{"formula": "CuGePSe", "sg": "R3m", "xc": "PET-OMAD-S (machine-learned potential)", "mean atomic volume [A^3/atom]": 20}
{"formula": "Ca4GeTeSe4", "sg": "No. 87", "xc": "r2SCAN meta-GGA", "mean atomic volume [A^3/atom]": 27}
{"formula": "Zr2TaGe2", "sg": "P4/mbm", "xc": "HSE06 hybrid DFT", "mean atomic volume [A^3/atom]": 18}
{"formula": "TaNb3Cr3", "sg": "No. 183", "xc": "PET-OMat-S (machine-learned potential)", "mean atomic volume [A^3/atom]": 16}
{"formula": "SrSiS3", "sg": "No. 221", "xc": "WC", "mean atomic volume [A^3/atom]": 20}
{"formula": "K2AuI5", "sg": "No. 12", "xc": "DFT (PBEsol)", "mean atomic volume [A^3/atom]": 41}
{"formula": "RhCo3Ir5", "sg": "No. 44", "xc": "MACE-MPA-0 (machine-learned potential)", "mean atomic volume [A^3/atom]": 13}
{"formula": "CaMg2CdSe4", "sg": "I4/mmm", "xc": "HSE06 hybrid DFT", "mean atomic volume [A^3/atom]": 23}
{"formula": "Pd2Pt", "sg": "No. 2", "xc": "DFT (PBEsol)", "mean atomic volume [A^3/atom]": 15}
{"formula": "AuCu2Sn4", "sg": "No. 166", "xc": "PET-OMat-S (machine-learned potential)", "mean atomic volume [A^3/atom]": 22}
{"formula": "Sr3CaO4", "sg": "No. 221", "xc": "r2SCAN meta-GGA", "mean atomic volume [A^3/atom]": 17}
{"formula": "Cs5CuSb2", "sg": "R-3m", "xc": "r²SCAN+rVV10", "mean atomic volume [A^3/atom]": 43}